BaCuCrTeS2 (P21/m) was studied in PBEsol+DMFT, where its largest long-lived d-shell local moment in the paramagnetic state equals 3.308 μ_B and its highest instantaneous on-site magnetic moment of the d electrons equals 3.504 μ_B.

Within r2SCAN, In substituting for Sn in Mg3CdSn2O8 (C2/m) (1 in 4) is found to have a total magnetization of the cell of 1 μ_B and a maximum spin magnetic moment on a single atom of 0.209 μ_B.

Within PET-OMat-S (machine-learned potential), V_Ti^{×} in tetragonal Rb2TiBrI5 (I4mm) (36-atom host supercell, chemical potentials taken from the elemental phases) (remark: doubtful: the cell's symmetry or starting geometry may have kept it from a lower structure) is found to have a defect formation enthalpy ΔHf of 4.65 eV.

Within r2SCAN, Ir_Fe in cubic Fe (Fm-3m) (1 out of 27) is found to have a density of states N(E) averaged over approximately EF ± 0.4 eV of 0.718 states/eV per atom, a spin polarization near EF of -67.02 % and a maximum spin magnetic moment on a single atom of 2.829 μ_B.

Within PBEsol, Ge substituting for Ga in In2GaP2Sb (Imm2) (1 in 5) (remark: doubtful: it relaxed to a cell whose proportions differ from the given one's by over 8%) is found to have a substitution energy E_sub of 1.20 eV.

TaCo2Ni (R-3m) was studied in r2SCAN (remark: doubtful: it includes the strain energy of another functional's geometry), where its ΔHf equals -0.17 eV atom⁻¹.

tetragonal ZrPdIn5 (P4/mmm) was studied in PBEsol, where its ΔHf equals -0.30 eV atom⁻¹.

Within PBEsol, a (110)-oriented surface of tetragonal TaNbMoMn (P4mm) (t_film = 11.0 Å) is found to have a workfunction of 4.57 eV.

orthorhombic Mn6FeCo5 (Immm) was studied in PBEsol+DMFT, where its largest long-lived d-shell local moment in the paramagnetic state equals 3.003 μ_B and its highest instantaneous on-site magnetic moment of the d electrons equals 3.299 μ_B.

Br_Cl in trigonal Ac2NOCl (P3m1) (1 out of 9) was studied in HSE06, where its computed largest spacing between adjacent energy levels near the Fermi level equals 2.705 eV and its computed occupied-unoccupied gap equals 2.705 eV.

Within PBEsol, orthorhombic Ti2V2ZnAlC2 (Imm2) is found to have a density of states N(E) averaged over approximately EF ± 0.4 eV of 0.516 states/eV per atom and a ΔH_mix relative to V4ZnAlC2 (P-6m2) and Ti4ZnAlC2 (P-6m2) of -0.491 meV per atom.

A (10-10)-oriented surface of hexagonal Y3NiZn2Al3 (P-62m) (t_film = 12.0 Å) was studied in HISS, where its workfunction equals 2.97 eV.

V_Ta^{×} in tetragonal Ti4TaGe3 (I4/mcm) (periodic cell with 32 atoms) was studied in PBEsol, where its density of states N(E) averaged over approximately EF ± 0.4 eV equals 0.897 states/eV per atom.

The (010) surface of Na2Cu2CrTe4 (C2/m) (5.9 Å film) was studied in HSE06 (remark: doubtful), where its computed bandgap energy equals 0.23 eV.

Within GW (G0W0 from r2SCAN), trigonal CaMn2As2 (P-3m1) is found to have a computed largest spacing between adjacent energy levels near the Fermi level of 0.888 eV and a computed occupied-unoccupied gap of 0.888 eV.

Within r2SCAN, a (10-10)-oriented surface of trigonal Ba7Sr4Ca (P-3m1) (t_film = 11.7 Å) is found to have a workfunction of 2.41 eV.

Within MACE-MPA-0 (machine-learned potential), a (100)-oriented surface of orthorhombic MgZnO2 (Pmma) (t_film = 14.8 Å) is found to have a surface formation energy of 0.70 J/m2.

A (100)-oriented surface of tetragonal Nb6NiCu (I4/mmm) (t_film = 9.3 Å) was studied in r2SCAN+rVV10, where its density of states N(E) averaged over approximately EF ± 0.2 eV equals 0.974 states/eV per atom.

Within r2SCAN, monoclinic V3SiGe5 (C2) is found to have a volume of 14.1 Å^3/atom.

A (100)-oriented surface of tetragonal MgYSn2 (I4/mmm) (t_film = 9.0 Å) was studied in LDA (remark: doubtful: it includes the strain energy of another functional's geometry), where its surface formation energy equals 0.94 J/m2.

The (001) surface of Ba2NbO4 (I4/mmm) (19.8 Å film) was studied in r2SCAN, where its average distance from each atom to its closest neighbor equals 2.232 Å, its slab thickness d between the centres of the outermost atoms equals 17.33 Å and its shortest interatomic distance d_min equals 1.959 Å.

Within HSE06, tetragonal CdZn3Se4 (I-42m) is found to have a volume of 24.5 Å^3/atom.

Te_Hg in zinc blende HgSe (F-43m) (1 out of 27) was studied in r2SCAN+rVV10, where its computed occupied-unoccupied gap equals 0.000 eV.

V_Nb^{×} (next to 12 Mn and 4 Nb) in trigonal Nb3Mn8Si (P3m1) (36-atom host supercell, chemical potentials taken from the elemental phases) was studied in r2SCAN+rVV10 (remark: doubtful), where its defect formation enthalpy ΔHf equals 3.87 eV.